DFT results

Ti6AuAs2 (space group #157); r2SCAN-L; mean density of states in a window of roughly ±0.4 eV centred on E_F: 0.783 states/eV per atom